When TaNbS5 (space group Immm) is calculated with MACE-MPA-0 (machine-learned potential), the wavenumber of the lowest-lying optical phonon at the Brillouin zone centre (negative if imaginary) is -138.8 cm-1.

We ran PET-OMat-S (machine-learned potential) on Hg6S5Se (space group C222) and found that its wavenumber of the lowest-lying optical phonon at the Brillouin zone centre (negative if imaginary) is 25.05 cm-1.

When Sr₃Cu₂Sn₂ (space group Immm) is calculated with PET-MAD-S 1.6 (machine-learned potential), the wavenumber of the lowest-lying optical phonon at the Brillouin zone centre (negative if imaginary) is 46.09 cm-1.

When Rb2NbO3F (space group I4mm) is calculated with vdW-DF2, the wavenumber of the lowest-lying optical phonon at the Brillouin zone centre (negative if imaginary) is -107.9 cm-1.

When Ti₃NbMo₄ (space group P4/mmm) is calculated with PET-OMat-S (machine-learned potential), the wavenumber of the lowest-lying optical phonon at the Brillouin zone centre (negative if imaginary) is 105.7 cm-1.

We ran PBEsol on KLiNb₂S₆ (space group R3) and found that its wavenumber of the lowest-lying optical phonon at the Brillouin zone centre (negative if imaginary) is 63.63 cm-1.

When YAgO₃ (space group R3̄c) is calculated with MACE-MPA-0 (machine-learned potential), the wavenumber of the lowest-lying optical phonon at the Brillouin zone centre (negative if imaginary) is -156.4 cm-1.

When Zr₃Ru₂Cu (space group Cmmm) is calculated with PET-OMat-S (machine-learned potential), the wavenumber of the lowest-lying optical phonon at the Brillouin zone centre (negative if imaginary) is 62.90 cm-1.

We ran CHGNet 0.3.0 (machine-learned potential) on TiIn2AlO6 (space group R3) and found that its wavenumber of the lowest-lying optical phonon at the Brillouin zone centre (negative if imaginary) is 103.9 cm-1.

We ran PET-OMat-S+D3(BJ) (machine-learned potential) on Al₂WO₆ (space group P3̄1m) and found that its wavenumber of the lowest-lying optical phonon at the Brillouin zone centre (negative if imaginary) is 265.3 cm-1.

We ran MACE-MPA-0 (machine-learned potential) on CsO2I (space group C2/c) and found that its wavenumber of the lowest-lying optical phonon at the Brillouin zone centre (negative if imaginary) is 34.64 cm-1.

When Li₃BiO₄ (space group I4̄2m) is calculated with PET-OMat-S (machine-learned potential), the wavenumber of the lowest-lying optical phonon at the Brillouin zone centre (negative if imaginary) is 192.2 cm-1.

When Ca₂Ir₄GaSi₃ (space group P4̄m2) is calculated with PBEsol, the wavenumber of the lowest-lying optical phonon at the Brillouin zone centre (negative if imaginary) is 60.59 cm-1.

When TlRhSe₂ (space group R3̄m) is calculated with PET-OMat-S (machine-learned potential), the wavenumber of the lowest-lying optical phonon at the Brillouin zone centre (negative if imaginary) is 28.29 cm-1.

We ran r2SCAN on Ta2Mn3Au (space group P63/mmc) and found that its wavenumber of the lowest-lying optical phonon at the Brillouin zone centre (negative if imaginary) is 57.05 cm-1.

When KLi2LaBi2 (space group P-3m1) is calculated with r2SCAN, the wavenumber of the lowest-lying optical phonon at the Brillouin zone centre (negative if imaginary) is 62.06 cm-1.

When NbMoMgC (space group P-3m1) is calculated with PBEsol, the wavenumber of the lowest-lying optical phonon at the Brillouin zone centre (negative if imaginary) is 58.14 cm-1.

When TiCo₄Ge₆ (space group I4̄2m) is calculated with PET-OMat-S (machine-learned potential), the wavenumber of the lowest-lying optical phonon at the Brillouin zone centre (negative if imaginary) is 59.58 cm-1.

When Hf₄NiPd₇Al₄ (space group P4̄3m) is calculated with MACE-MPA-0 (machine-learned potential), the wavenumber of the lowest-lying optical phonon at the Brillouin zone centre (negative if imaginary) is 22.84 cm-1.

We ran SevenNet-l3i5 (machine-learned potential) on BaCeFe₂O₆ (space group P4/mmm) and found that its wavenumber of the lowest-lying optical phonon at the Brillouin zone centre (negative if imaginary) is -115.7 cm-1.

We ran PBEsol on SrCoIn (space group Pnma) and found that its wavenumber of the lowest-lying optical phonon at the Brillouin zone centre (negative if imaginary) is 62.70 cm-1.

We ran PET-OMat-S (machine-learned potential) on LaCoPb2 (space group Cmcm) and found that its wavenumber of the lowest-lying optical phonon at the Brillouin zone centre (negative if imaginary) is -34.79 cm-1.

When Mg₃NbN₃ (space group Cmcm) is calculated with PBEsol, the wavenumber of the lowest-lying optical phonon at the Brillouin zone centre (negative if imaginary) is -37.85 cm-1.

We ran PET-OMAD-S+D3(BJ) (machine-learned potential) on BiGaSeO₆ (space group P312) and found that its wavenumber of the lowest-lying optical phonon at the Brillouin zone centre (negative if imaginary) is 104.9 cm-1.